We ran MACE-MPA-0 (machine-learned potential) on B2CoRu in P2_1/m and found that its lowest optical phonon at the zone centre (negative if imaginary) is 103.6 cm⁻¹.